compound  symmetry  case  method  remark  result
ZrRh5Si  P4/mmm  Ag substituting for Rh (11-fold site), 1 in 20  DFT (r2SCAN)  -  substitution energy 0.90 eV
monoclinic ordered Rb0.2Na0.8I  C2/m  (010) surface, 9.3 Å film  DFT (r2SCAN)  -  calculated VBM–CBM gap 3.98 eV
tetragonal CuScOS  P4/nmm  (100) surface, 10.8 Å film  r²SCAN+D3(BJ)-ATM  doubtful: the cells may differ in a second way, such as a distortion that only some of them made, so their differences needn't come from the stated change  E_surf 1.01 J/m2
orthorhombic germanium monosulfide  Pnma  substitutional Si impurity at the S site, 25% Si  r²SCAN+rVV10  -  average distance from the impurity site to the 3 nearest atoms 2.596 Å; ΔV_atom/V_atom -10.10 %